With harmonic transition-state theory on r2SCAN+rVV10//rev-vdW-DF2, we obtain for the reaction Zn(C2H5)F* → Zn(C2H5)* + F* on Pt(111) (remark: the same calculation in rev-vdW-DF2 missed its lab check on barriers) a lg(k_fwd/s⁻¹) at 200 °C of 8.1, a lg(k_fwd/s⁻¹) at 300 °C of 8.9, a lg(k_fwd/s⁻¹) at 400 °C of 9.5, a log10 kb (s⁻¹ per site, unit coverages) at 300 °C of 11.8 and a log10 γ at 300 °C, γ = reaction probability per gas-surface collision of 0.0.

With harmonic transition-state theory on RPBE//rev-vdW-DF2, we obtain for the reaction AlCl* → Al* + Cl* on Al/Rh-terminated RhAl(110) precovered with 4.9 AlCl per nm² (1.01 nm² cell) (remark: the barrier may be too high, as the path starts above the reactants' lowest state) a lg(k_fwd/s⁻¹) at 200 °C of -7.4, a lg(k_fwd/s⁻¹) at 300 °C of -4.0 and a lg(k_fwd/s⁻¹) at 400 °C of -1.6.

With harmonic transition-state theory on rev-vdW-DF2, we obtain for SiH4* → SiH3* + H* on Si-precovered Co/Si-terminated CoSi(100) (13.7 Si/nm²) (1.17 nm² cell) (remark: this method missed its lab check on clean surfaces' barriers) a lg(k_fwd/s⁻¹) at 200 °C of 4.7, a lg(k_fwd/s⁻¹) at 300 °C of 5.8, a lg(k_fwd/s⁻¹) at 400 °C of 6.6, a log10 kb (s⁻¹ per site, unit coverages) at 300 °C of -1.8 and a log10 γ at 300 °C, γ = reaction probability per gas-surface collision of -5.9.

With harmonic transition-state theory on rev-vdW-DF2, we obtain for the reaction Al(C2H5)2(acac)* → Al(C2H5)(acac)* + C2H5* on Al/Cu-terminated η2-CuAl(001) (axes b < c < a) (acac: acetylacetonate) (remark: this method missed its lab check on barriers; the saddle has no imaginary mode on a rigid slab) a lg(k_fwd/s⁻¹) at 200 °C of 6.4, a lg(k_fwd/s⁻¹) at 300 °C of 7.4, a lg(k_fwd/s⁻¹) at 400 °C of 8.0, a log10 kb (s⁻¹ per site, unit coverages) at 300 °C of 1.3 and a log10 γ at 300 °C, γ = reaction probability per gas-surface collision of 0.0.

With harmonic transition-state theory on r2SCAN+rVV10//rev-vdW-DF2, we obtain for the reaction Mo(NH2)(CO)4* → Mo(CO)4* + NH2* on Mo/N-terminated β-Mo2N(001) (remark: the same calculation in rev-vdW-DF2 missed its lab check on barriers; a ligand is bound by another atom than usual) a lg(k_fwd/s⁻¹) at 200 °C of 4.3, a lg(k_fwd/s⁻¹) at 300 °C of 5.9 and a lg(k_fwd/s⁻¹) at 400 °C of 7.1.

Calculations on the reaction Hf(N(CH3)2)2Cp(NH)* + H* → Hf(N(CH3)2)Cp(NH)* + HN(CH3)2* on Hf/N-terminated HfN(100) with harmonic transition-state theory on RPBE//rev-vdW-DF2 (remark: the barrier may be far too high, as the path may not begin at the reactant's lowest pose) yield a log10 k_fwd (s⁻¹ per site, unit coverages) at 200 °C of -7.7, a log10 k_fwd (s⁻¹ per site, unit coverages) at 300 °C of -4.1, a log10 k_fwd (s⁻¹ per site, unit coverages) at 400 °C of -1.5 and a log10 kb (s⁻¹ per site, unit coverages) at 300 °C of -4.7.

Calculations on the reaction MoH2(EtCp)2* → MoH(EtCp)2* + H* on Mo(110) precovered with 9.1 NH per nm² (1.75 nm² cell) with harmonic transition-state theory on optB88-vdW//rev-vdW-DF2 (remark: the same calculation in rev-vdW-DF2 missed its lab check on clean surfaces' barriers; the layer rearranges into a higher form than its reference, and a lower one may exist; an adsorbate's ring lies on the surface, and has nearly left its metal; the layer has a lower arrangement that the search missed; the barrier may be far too high, as the path may not begin at the reactant's lowest pose; may be too fast, as any rise to the separated fragments isn't counted) yield a lg(k_fwd/s⁻¹) at 200 °C of 8.8, a lg(k_fwd/s⁻¹) at 300 °C of 9.5 and a lg(k_fwd/s⁻¹) at 400 °C of 10.1.

Calculations on the reaction WOCl4* → WCl4* + O* on Si-terminated tetragonal WSi2(112) precovered with 18.5 W per nm² (1.24 nm² cell) with harmonic transition-state theory on r2SCAN+rVV10//rev-vdW-DF2 (remark: the same calculation in rev-vdW-DF2 missed its lab check on clean surfaces' barriers; an adsorbed state may be short-lived; it may split as it lands; the barrier may be far too high, as the path may not begin at the reactant's lowest pose; the saddle has no imaginary mode on a rigid slab; the layer is metastable; may be too fast, as any rise to the separated fragments isn't counted; further bonds break past the saddle) yield a lg(k_fwd/s⁻¹) at 200 °C of 4.7, a lg(k_fwd/s⁻¹) at 300 °C of 6.1 and a lg(k_fwd/s⁻¹) at 400 °C of 7.1.